{"compound": "Sr₅Si₂Bi", "space_group": "No. 140", "method": "r2SCAN+rVV10", "remark": "the magnetic order is undecided", "largest atomic moment [μB]": 0.05, "magnetisation [T]": 0.04, "size of the spin polarisation at Fermi level [%]": 36}
{"compound": "CaCdGe₂As₄", "space_group": "No. 82", "method": "r2SCAN+rVV10", "net moment [μB per atom]": 0.00}
{"compound": "AgAsS", "space_group": "No. 62", "method": "DFT-r2SCAN", "bulk modulus [GPa]": 53}
{"compound": "Cu₂ZnSiSe₂S₂", "space_group": "No. 7", "method": "DFT-r2SCAN", "density [g/cm³]": 4.71, "energy above competing phases [meV/atom]": -1, "cohesive energy [eV/atom]": 3.70}
{"compound": "SrCu₃As₂", "space_group": "No. 12", "method": "DFT-r2SCAN", "plasma energy in r2SCAN [eV]": 3.23, "resistivity at 300 K of a square wire 8 nm wide in r2SCAN [μΩ cm]": 36.9, "phonon-limited resistivity at 77 K by Ziman's formula in r2SCAN [μΩ cm]": 9.14, "Drude lifetime of the electrons at 300 K [fs]": 10.3, "rise of the phonon-limited resistivity with temperature at 300 K in r2SCAN [% per K]": 0.347, "ratio of the highest to the lowest resistivity by direction in r2SCAN": 4.00}
{"compound": "Hf6PtC4", "space_group": "C2/m", "method": "r2SCAN+rVV10", "volume [Å³ per atom]": 15.0}
{"compound": "Ca₂Co₄Ge₃P", "space_group": "No. 99", "method": "DFT-PBEsol", "remark": "the magnetic order is undecided", "largest atomic moment [μB]": 0.20, "magnetisation [T]": 0.03, "size of the spin polarisation at Fermi level [%]": 25, "lead of parallel spins over the best other order [meV per magnetic atom]": 0.0}
{"compound": "Sr2Al6O11", "space_group": "Pnnm", "method": "PBE0", "remark": "without LO-TO splitting", "top optical phonon [cm⁻¹]": 968}
{"compound": "Cd₂SiO₄", "space_group": "No. 62", "method": "DFT-HSE06", "remark": "without LO-TO splitting", "top optical phonon [cm⁻¹]": 993}
{"compound": "MgAl₂SiN₄", "space_group": "No. 31", "method": "r2SCAN+rVV10", "bulk modulus [GPa]": 201}
{"compound": "Sc2Os5B4", "space_group": "Pbam", "method": "DFT-r2SCAN", "volume [Å³ per atom]": 11.8}
{"compound": "Ca₄MnFe₃O₁₀", "space_group": "No. 14", "method": "r2SCAN+U", "net moment [μB per atom]": 0.00}